Simulation summary

rhombohedral TlRu(PO$_{4}$)$_{2}$ (R$\bar{3}$, rhombohedral) / DFT-r2SCAN / net moment 0.00 μB/atom
alpha-Na$_{3}$AlF$_{6}$ / DFT-PBE / net moment 0.00 μB/atom
cubic BaFe$_{2}$O$_{4}$ (F$\bar{4}$3m, cubic) / r²SCAN+U / net moment 0.00 μB/atom
monoclinic Rh$_{4}$Pd$_{2}$Hg$_{7}$Pb$_{5}$ (Cm, monoclinic) / r²SCAN+rVV10 / net moment 0.00 μB/atom
Cs3Cu3As2 (R-3m) / DFT-HSE06 / net moment 0.00 μB/atom
tetragonal ZrOS (P4/nmm) / r²SCAN+rVV10 / net moment 0.00 μB/atom
NbVO2 (Cmmm) / DFT-r2SCAN / net moment 0.00 μB/atom
tetragonal Sr$_{2}$PuRuO$_{6}$ (I4/m, tetragonal) / DFT-r2SCAN / net moment 0.00 μB/atom